Calculated properties

Task: estimate the PBE0-D3(BJ) result for gaseous SiH2(NMe3).
Answer: Si-H bond length (central atom to ligand) 1.530 Å, Si-N bond length (central atom to ligand) 2.022 Å, q(Si) of the central atom, IAO -0.01 e and central-atom Si charge from Bader charge analysis 1.37 e

Q: What does DD-PBE0 give for fluorine incorporated in place of oxygen in an amorphous oxide of In, Ga and Zn in the atomic ratio 3:1:2 (parent site O, CN = 3: Ga 1.80 Å, In 2.07 Å, In 2.24 Å, Fermi level: CBM, references: ½F₂, ½O₂) (remark: a learned potential made the glass; not checked against measurements; one site in one model; the ion has left its site, so it's more like an interstitial near a neutral vacancy)?
A: The defect formation energy E^f[X^q] for q = -1 is -0.16 eV.